DFT results

HgGaAlS₄ (I4̄, tetragonal); r²SCAN; mean atomic volume 22.9 Å^3/atom